Computed values

* gas-phase dissociation GaHMe2 → GaMe2 + H: CCSD(T)//ωB97X-D3(BJ) (remark: not checked against measurements) BDE(0 K) 3.46 eV
* aqueous cleavage of the Si-B bond of SiH2(OH)-BH3⁻ (a cluster model of boron-doped silicon) by F⁻, reactants plus 3 explicit H2O, etchant conc. 1 M, direct non-adduct route: DLPNO-CCSD(T)/CBS//B3LYP-D4 plus ωB97M-V/SMD solvation (remark: this method missed its lab check; continuum solvation is poor at so high a charge) relative Gibbs energy of the pre-reactive complex (25 °C, separated reactants as zero) 25.5 kJ/mol, TS1 Gibbs energy minus the sum of the isolated reactant Gibbs energies (H transfer, T = 25 °C) 161.7 kJ/mol, ΔG(INT) vs. separated reactants (bond intact, 25 °C) 74.3 kJ/mol, Gibbs energy of the second transition state relative to the separated reactants (Si-F forms and Si-B breaks, 25 °C) 92.8 kJ/mol, free energy of the product complex with respect to the isolated reactants at 25 °C -60.1 kJ/mol
* shorted metal-insulator-metal capacitor with CoAl(110) electrodes and a wurtzite AlN(0001) dielectric, 8 cation planes in the film, lattice mismatch taken up by straining the CsCl-type CoAl, sharp-interface monodomain model: r2SCAN+rVV10 (remark: not checked against measurements) algebraically smaller principal strain of the electrode made commensurate with the film (compression negative) -4.7 %, major principal strain imposed on the electrode to fit the film (positive in tension) -2.7 %
* amorphous In-Ga-Zn oxide (In:Ga:Zn = 1:1:2), Zn atom (bonded to 4 O; 3.93 Å from the defect) at interstitial H (charge -1; as a hydroxyl; nearest metals Ga at 2.3 Å, Zn at 2.4 Å, Zn at 2.5 Å, Zn at 2.5 Å and In at 3.1 Å): DFT-r2SCAN (remark: such values missed their lab check; a learned potential made the glass; it may ionize in a larger cell; metals trap two of the electrons, and in HSE06 such forms are almost never as stable as charge +1) ⁶⁷Zn quadrupolar coupling constant C_Q 21.8 MHz, η_Q 0.19